When CaYAlSi (space group Amm2) is calculated with PBEsol, the bulk modulus is 62 GPa. We ran PBEsol on CaHf₃N₄ (space group Cmmm) and found that its bulk modulus is 236 GPa.